Calculated properties

| Compound | Symmetry | Method | Density of states within about 0.2 eV of the Fermi level [states/eV per atom] | Mean Fermi velocity [10⁵ m/s] | Spin polarisation near the Fermi level [%] | Largest spin moment on one atom [μB] |
|---|---|---|---|---|---|---|
| Hf2FeRh | P4/mmm | r²SCAN+rVV10 | 0.509 | 4.718 | 40.09 | 1.525 |